Simulation summary

## gaseous WO2(OMe)2, name: dimethoxodioxotungsten
binary-encounter-Bethe (BEB) theory on Hartree-Fock orbitals with an ωB97M-V threshold results
remark: not checked against measurements; Hartree-Fock's electronic state may differ from DFT's
peak electron-impact total ionization cross section (TICS): 14.2 Å²
electron energy at which the ionization cross section peaks: 92 eV

## CF<sub>3</sub>COOH adsorbed at the a-Si<sub>3</sub>N<sub>4</sub> surface with 4.3 nm⁻² NH<sub>2</sub> and 4.3 nm⁻² NH, coverage 0.86 per nm², intact
r2SCAN+rVV10 results
remark: one small patch, and a learned potential made the glass; the surface is metastable, as it has a lower form; at best metastable, as a reacted form is lower in r2SCAN+rVV10
net atoms-in-molecules (Bader) charge on the adsorbate: -0.13 e
VL shift upon adsorption: 0.77 eV

## H-terminated Si(111) (one H per surface Si atom), etch step (*Si)SiI3 + HCl(g) → *SiH + SiI3Cl(g) (HCl breaking the last Si-Si back bond), 1.15 nm² cell
r2SCAN+rVV10 results
Si-Cl distance at the transition state (a bond that the reaction forms): 2.67 Å
Si-H distance at the transition state (a bond that the reaction forms): 1.85 Å
chlorine–hydrogen separation in the transition state for the bond that breaks: 1.76 Å
TS bond distance of the Si–Si bond cleaved in the reaction: 2.90 Å
TS imaginary frequency (lower bound): 873 cm-1

## Ru in place of one Mo atom 2.3 Å below the stepped Mo(321) surface
BEEF-vdW on rescaled rev-vdW-DF2 geometries results
remark: the same calculation in rev-vdW-DF2 missed its lab check on pure metals
E<sub>f</sub>(Ru_Mo) with respect to solid Ru and Mo: 0.76 eV
segregation energy ΔE<sub>seg</sub> referenced to a like site 4.0 Å beneath the surface (negative values favour this site): 0.26 eV

## an adlayer of SiCl on Ru(0001), 1.02 nm² cell
RPBE//rev-vdW-DF2 results
remark: at best metastable in rev-vdW-DF2; a forced packing, past saturation
ΔE<sub>f</sub> per adsorbate at θ = 15.7 nm⁻² (ref. SiH<sub>4</sub>(g), HCl(g), H<sub>2</sub>(g)): 0.78 eV

## 4H-SiC in P63mc, F on C's site next to interstitial F, 4H polytype, charge +2, on the C site with 4 Si at 1.89 Å
r2SCAN results
remark: such values missed their lab check; the frozen core may make Si's shifts 10 to 20% too large
Si 2p core-electron binding energy shift ΔCEBE referenced to defect-free bulk (initial-state model, mean of 4 atoms at a distance of 2.2 Å from the defect centre): 1.81 eV
Si 2p binding energy shift relative to defect-free bulk in the initial-state approximation (single atom 3.1 Å from the defect centre): 1.03 eV
Si 2p binding energy shift relative to defect-free bulk in the initial-state approximation (single atom 3.7 Å from the defect centre): 0.74 eV

## amorphous In-Ga-Zn oxide (In:Ga:Zn = 5:1:6), O atom (bonded to 1 In and 3 Zn; 3.33 Å from the defect) at interstitial H (charge -1; as H on metal; nearest metals In at 1.9 Å, Zn at 1.9 Å, Zn at 3.0 Å, In at 3.1 Å and In at 3.3 Å)
HSE06 on r2SCAN geometries results
remark: such values missed their lab check; a learned potential made the glass; usually not the lowest form at this charge
C_Q(¹⁷O): 4.10 MHz

## ZrO<sub>2</sub> in the amorphous state, one He atom
rev-vdW-DF2 on r2SCAN+rVV10 geometries results
remark: not checked against measurements; a learned potential made the glass
ΔE<sub>sol</sub> (free gas → lowest-energy site, negative if exothermic, median over 5 cells): 0.23 eV

## the reaction SiI4* → SiI3* + I* on Si-terminated tetragonal MoSi2(112) precovered with 7.3 Si per nm², 1.24 nm² cell
harmonic transition-state theory on optB88-vdW//rev-vdW-DF2 results
remark: the same calculation in rev-vdW-DF2 missed its lab check on clean surfaces' barriers; the surface itself rearranges; the layer rearranges into a lower form than its reference; the search may have missed a lower arrangement of the layer
log10 of the reverse rate constant in s⁻¹ at 300 °C, per site at unit coverages: -1.1

## noncentrosymmetric orthorhombic Pca2₁ polymorph of HfO<sub>2</sub>, (001) film at +2% biaxial strain, uniform polarization reversal with the polar and spacer layers swapping roles
r2SCAN results
remark: not checked against measurements
barrier height for polarization switching: 19.3 meV per formula unit
spontaneous polarization P<sub>s</sub> (half the switched charge along c): 43.9 μC/cm²

## α-Ga<sub>2</sub>O<sub>3</sub>, Li at an interstitial site (Li<sub>i</sub>), charge +1
HSE06 results
on-site force constant of Li along the softest direction: 3.5 eV/Å²
intermediate principal on-site spring constant k<sub>mid</sub> of lithium: 3.5 eV/Å²
on-site IFC of Li (stiffest axis): 13.5 eV/Å²

## gas-phase abstraction Rh(Me-amd)(CO)2 + H → Rh(CH3NC(CH2)NCH3)(CO)2 + H2, Me-amd: N,N'-dimethylacetamidinate
PBE0-D3(BJ)//ωB97X-D3(BJ) results
remark: the same calculation in ωB97M-V missed its lab check on transition metals' reaction enthalpies
enthalpy change from reactants to products at 298 K: -27.6 kJ/mol

## clean TiN(100) surface, reaction EtOH → OEt* + H* (by O-H scission, with the H going to the surface's N; EtOH = ethanol), 1.16 nm² cell, gas at 10 Pa
transition-state theory on optB88-vdW//r2SCAN+rVV10 results
remark: r2SCAN+rVV10 missed its lab check on sticking probabilities; the product can fall back, so it assumes a further step that takes 1 s
log10 of the net rate per site in s⁻¹ at 150 °C, for this reaction in the absence of competing ones: -3.5
log10 of the net rate per site in s⁻¹ at 250 °C, for this reaction in the absence of competing ones: -5.2
log10 of the net rate per site in s⁻¹ at 350 °C, for this reaction in the absence of competing ones: -6.4
log10 of the net rate per site in s⁻¹ at 450 °C, for this reaction in the absence of competing ones: -7.2

## reaction FeI(CO)(g) + e⁻ → Fe(CO)⁻(g) + I(g)
B2GP-PLYP-D3(BJ)//ωB97X-D3(BJ) results
remark: not checked against measurements
E<sub>th</sub> (thermochemical, 0 K): 3.05 eV

## an interstitial N2 molecule in amorphous InGaZnO4 of low density (4.75 g/cm³), charge 0, as an N2 molecule, with N bonded to no metal, and N bonded to no metal
r2SCAN results
remark: a learned potential made the glass
bond length d(N-N): 1.093 Å
ω<sub>max</sub> of the defect (harmonic, host fixed): 2422 cm-1
average partial charge of that nitrogen from Bader analysis: -0.01 e

## amorphous oxide of In and Ga in the atomic ratio 3:1, In atom (bonded to 4 O; to 5 O without the defect; 2.17 Å from the defect) at an O vacancy holding one H (charge -1; as H on metal; the missing O was bonded to 4 In; nearest metals Ga at 1.6 Å, In at 2.2 Å, In at 2.3 Å, In at 2.6 Å and In at 3.7 Å)
r2SCAN results
remark: not checked against measurements; a learned potential made the glass; it may ionize in a larger cell; metals trap two of the electrons, and in HSE06 such forms are almost never as stable as charge +1; without the cell's charged background, about 0.2 eV higher per unit of positive charge; with the core hole its sign may differ
In 1s binding energy shift without final-state effects, relative to the In average in the defect-free film: -0.05 eV
initial-state In 1s core-level shift (CLS) from the same atom's binding energy in the pristine structure: 0.22 eV

## gas-phase dissociation Nb(OMe)2⁺ → Nb(OMe)⁺ + OCH3
ωB97M-V//ωB97X-D3(BJ) results
remark: not checked against measurements
dissociation energy at 0 K: 4.61 eV

## first transition state in the aqueous cleavage of the In-N bond of [In(OH)3-NH2]⁻ (a cluster model of InN in an alkali) by HF with H3O⁺, 3 further explicit waters, etchant at 1 mol/L, its parts already together, a path on which the metal first binds the new group; at this point: In-F forms
B3LYP-D4/C-PCM results
length of the In–N bond to the leaving group: 2.230 Å
magnitude of the unstable-mode frequency: 97 cm-1
length of the partially formed In-F bond: 2.815 Å
attack angle relative to the bond to the leaving group: 70 °

## amorphous In-Ga-Zn oxide (In:Ga:Zn = 1:3:2), Ga atom (bonded to 4 O; 3.62 Å from the defect) at an O vacancy (charge +2; the missing O was bonded to 1 Ga and 2 Zn; nearest metals Zn at 2.4 Å, Zn at 2.6 Å, Ga at 2.8 Å, Ga at 3.4 Å and Ga at 3.4 Å)
r2SCAN results
remark: not checked against measurements; a learned potential made the glass; without the cell's charged background, about 0.2 eV higher per unit of positive charge; with the core hole its sign may differ
Ga 1s binding energy shift without final-state effects, relative to the Ga average in the defect-free film: 0.21 eV
initial-state Ga 1s core-level shift (CLS) from the same atom's binding energy in the pristine structure: 0.08 eV

## α-Al<sub>2</sub>O<sub>3</sub> in R-3c, C–O complex (C<sub>Al</sub>–O<sub>i</sub>), charge +1, C1 symmetry, local vibrational mode: the 3rd highest of 4
r2SCAN results
remark: its lab check passed, but had no case like this
harmonic isotopic shift Δν relative to ¹²C on ¹³C labeling of the defect's C atom: -28.7 cm-1
harmonic ¹⁶O → ¹⁸O isotope shift for the defect O atom: -2.2 cm-1
harmonic isotopic shift on replacing ¹⁶O with ¹⁸O at a site 1.38 Å from the defect's C: -6.0 cm-1

## gas-phase ion-pair dissociation e⁻ + SiHFI<sub>2</sub> → SiHFI⁺ + I⁻ + e⁻
CCSD(T)//ωB97X-D3(BJ) results
remark: not checked against measurements
E<sub>th</sub> (thermochemical, 0 K): 7.87 eV

## (0001) facet of wurtzite-type ZnO bearing 5.6 bridging hydroxyl (OH) groups per square nanometer, reaction SiMe3(NMe2) → SiMe3* + NMe2* (SiMe3(NMe2) = (dimethylamino)trimethylsilane), 1.08 nm² cell, gas at 10 Pa
transition-state theory on rev-vdW-DF2//r2SCAN+rVV10 results
remark: this method missed its lab check on sticking probabilities; includes a rearrangement of the surface; other bonds change too; the polar slab has an unscreened field; the product can fall back, so it assumes a further step that takes 1 s; the saddle may be that of another motion
log10 of the net rate per site in s⁻¹ at 150 °C, for this reaction in the absence of competing ones: -2.4
log10 of the net rate per site in s⁻¹ at 250 °C, for this reaction in the absence of competing ones: -2.6
log10 of the net rate per site in s⁻¹ at 350 °C, for this reaction in the absence of competing ones: -3.3
log10 of the net rate per site in s⁻¹ at 450 °C, for this reaction in the absence of competing ones: -4.8

## α-cristobalite SiO2(101) with 4.9 Si-H per nm², etch step (*O)3SiH + HF(g) → (*O)3SiF + H2(g) (HF replacing H), 1.63 nm² cell
r2SCAN+rVV10 results
position of the slab's highest filled level prior to reaction, with the vacuum level set to zero: -8.13 eV
vacuum-aligned LUMO level of the starting slab: -0.74 eV
transition-state shift in the cell's outward dipole moment, referenced to the surface before the step: 0.11 e Å

## a-SiO<sub>2</sub>/a-InGaZnO<sub>4</sub> stack (model 2), O atom (bonded to 2 Si at 1.67 to 1.71 Å and 1 Zn at 2.21 Å; 0.5 Å into the amorphous SiO2 from the interface) in a stack
HSE06 results
remark: one small model of the interface
ground-state intrinsic atomic orbital (IAO) charge on the oxygen atom: -0.96 e